Crystal & Case & Functional & Remark & Result \\
\hline
the Σ27 (115)[1-10] symmetric tilt grain boundary in rock-salt TiN & - & PBEsol + Landauer transport & the same calculation in r2SCAN missed its lab check on pure metals' clean boundaries & areal resistance 2.16 fΩ m²; electron reflection coefficient R (mean) 71.8 %; areal Landauer conductance 0.3327 ×10¹⁵ S/m² \\
amorphous InGaZnO4 (cooled at 3 K/ps) & In atom (neighbours O at 2.10, 2.15, 2.15, 2.15, 2.21 and 2.52 Å; nearest metal Zn at 2.92 Å; 3.08 Å from the defect) at interstitial H (charge 0; as H on metal; nearest metals Zn at 1.8 Å, Zn at 2.1 Å, In at 2.6 Å, Zn at 2.8 Å and In at 3.1 Å) & HSE06 on r²SCAN geometries & a learned potential made the glass; the structure isn't a minimum in HSE06; this form is never the stable one in HSE06 & s-projected atomic spin population (PAW sphere) -0.001 electrons; p-orbital spin population in the atom's PAW sphere -0.001 electrons; local d spin magnetization in the PAW sphere 0.000 electrons \\